First-principles data

* RbLiH2Br4 [I222]: PET-MAD-S 1.6 (machine-learned potential) bulk elastic modulus 12 GPa
* MgLaZn [P-62m]: MACE-MPA-0 (machine-learned potential) bulk elastic modulus 43 GPa